MACE-MPA-0 (machine-learned potential) gives WTeO6 [P3] a modulus of rigidity (Hill average) of 89.73 GPa, a Hill-averaged Young's modulus of 192.4 GPa, a highest zone-center phonon frequency of the computed cell of 937.4 cm⁻¹, an energy per atom referenced to the R-3 atomic arrangement of -5.029 meV atom⁻¹, a polycrystalline Poisson's ratio ν (Hill average) of 0.072 and a longitudinal acoustic velocity (polycrystalline average) of 5.412 km s⁻¹. MACE-MPA-0 (machine-learned potential) predicts that MnAl6Ge2 [P-62m] has a modulus of rigidity (Hill average) of 21.36 GPa, a Hill-averaged Young's modulus of 58.82 GPa, a second-order elastic constant C11 of 110.9 GPa, a second-order elastic constant C12 of 69.06 GPa, a second-order elastic constant C13 of 66.41 GPa and a second-order elastic constant C33 of 94.17 GPa.